GGA-PBEsol run on Cu2GeS2Se2Zn (space group No. 1) (remark: doubtful: the gap is so narrow that the bands may be inverted) finished: electron effective mass m* = 0.07 m₀
r2SCAN+D3(BJ) run on FeGaI6 (space group No. 8) (remark: doubtful) finished: electron effective mass m* = 8.58 m₀
HSE run on Ba2SrTe3 (space group No. 164) finished: electron effective mass m* = 0.36 m₀
LDA run on spinel ZnGa2O4 (space group Fd-3m), -0.8% uniaxial strain along [001] finished: electron effective mass m* = 0.24 m₀